Calculated properties

| formula | space group | case | method | remark | result |
|---|---|---|---|---|---|
| ordered Mo0.5W0.5S2 | C2/m | 2D sheet, 2 layers | PBE+D3(BJ) | - | mean distance to the closest neighbouring atom 2.403 Å; thickness d from the bottommost to the topmost atom 9.216 Å; average spacing between neighboring layers 6.073 Å |
| CsCl-type YCu | - | - | GGA-PBEsol | - | average DOS within approximately ±0.4 eV of the Fermi level 0.686 states/eV per atom |
| Ta2NbC3 | I4/mmm | (001) surface, 20.2 Å film | DFT-LDA | doubtful: it includes the strain energy of another functional's geometry | specific surface energy 1.90 J/m2 |
| tetragonal barium peroxide | - | (001) surface, 10.1 Å film | HSE06@PBE | - | calculated direct band gap 4.108 eV |